DFT results

PdMnHf2 (Fm-3m, #225); r2SCAN; interband ε2 (0.5 eV) 43; interband ε2 (0.75 eV) 31; interband ε2 (1 eV) 43; interband ε2 (1.25 eV) 37; interband ε2 (1.5 eV) 28; interband ε2 (2 eV) 20